Q: What does LAK + Landauer transport give for F in fcc Cu (at the Σ3 (112)[1-10] STGB) (substituting for Cu, 6.39 solute atoms per nm²) (remark: the same calculation in r2SCAN missed its lab check on pure metals' clean boundaries; the solute changed the boundary's structure; may not be converged)?
A: The ΔγGB (specific resistance change from the clean GB) is 0.873 fΩ m², the resistance–area product (RA) is 0.982 fΩ m², the mean electron reflection probability is 52.5 % and the area-normalized Landauer conductance is 0.5345 ×10¹⁵ S/m².

Task: estimate the r²SCAN + Landauer transport result for boron substituted for silicon at the (111) twin boundary in MnP-structured NiSi (2.63 solute atoms per nm²) (remark: this method missed its lab check on pure metals' clean boundaries; may not be converged).
Answer: ΔγGB (specific resistance change from the clean GB) 0.010 fΩ m², resistance–area product (RA) 1.56 fΩ m², mean electron reflection probability 48.8 % and area-normalized Landauer conductance 0.3131 ×10¹⁵ S/m²

Task: estimate the LAK + Landauer transport result for the Σ5 (210)[001] symmetric tilt GB in CsCl-type NiAl with Ti on Al sites (2.73 solute atoms per nm²) (remark: the same calculation in r2SCAN missed its lab check on pure metals' clean boundaries; may not be converged).
Answer: ΔγGB (specific resistance change from the clean GB) 0.183 fΩ m², resistance–area product (RA) 1.03 fΩ m², mean electron reflection probability 51.2 % and area-normalized Landauer conductance 0.4950 ×10¹⁵ S/m²

Task: estimate the LAK + Landauer transport result for Al impurity at the bcc W Σ9 (114)[1-10] symmetric tilt GB (substituting for W, 4.69 solute atoms per nm²) (remark: the same calculation in r2SCAN missed its lab check on pure metals' clean boundaries; may not be converged).
Answer: ΔγGB (specific resistance change from the clean GB) 0.52 fΩ m², resistance–area product (RA) 2.07 fΩ m², mean electron reflection probability 61.2 % and area-normalized Landauer conductance 0.2964 ×10¹⁵ S/m²

Task: estimate the r²SCAN + Landauer transport result for Ni guest atoms at the symmetric (11-21)[1-100] tilt boundary of hcp Ru (substituting for Ru, 1.19 solute atoms per nm²) (remark: this method missed its lab check on pure metals' clean boundaries; may not be converged).
Answer: ΔγGB (specific resistance change from the clean GB) 0.040 fΩ m², resistance–area product (RA) 0.436 fΩ m², mean electron reflection probability 40.6 % and area-normalized Landauer conductance 0.9308 ×10¹⁵ S/m²

Q: What does PBEsol with spin–orbit coupling + Landauer transport give for Mo at the Σ7 (321)[-111] symmetric tilt grain boundary in fcc Ir (substituting for Ir, 1.21 solute atoms per nm²) (remark: the same calculation in r2SCAN missed its lab check on pure metals' clean boundaries; the solute hardly binds there; the solute's site lies off the boundary plane; may not be converged)?
A: The ΔγGB (specific resistance change from the clean GB) is 0.064 fΩ m², the resistance–area product (RA) is 0.807 fΩ m², the mean electron reflection probability is 60.7 % and the area-normalized Landauer conductance is 0.7517 ×10¹⁵ S/m².

Task: estimate the LAK + Landauer transport result for substitutional P on Ti sites at the (101) twin boundary in C54 TiSi2 (1.24 solute atoms per nm², with a the shortest axis and c the longest) (remark: the same calculation in r2SCAN missed its lab check on pure metals' clean boundaries; may not be converged).
Answer: ΔγGB (specific resistance change from the clean GB) 0.362 fΩ m², resistance–area product (RA) 1.33 fΩ m², mean electron reflection probability 46.2 % and area-normalized Landauer conductance 0.3482 ×10¹⁵ S/m²

Q: What does PBEsol + Landauer transport give for Mg substituting for Al at the Σ5 (310)[001] symmetric tilt grain boundary in L12 Al3Sc (1.89 solute atoms per nm²) (remark: the same calculation in r2SCAN missed its lab check on pure metals' clean boundaries; may not be converged)?
A: The ΔγGB (specific resistance change from the clean GB) is 0 fΩ m², the resistance–area product (RA) is 1.76 fΩ m², the mean electron reflection probability is 50.6 % and the area-normalized Landauer conductance is 0.2873 ×10¹⁵ S/m².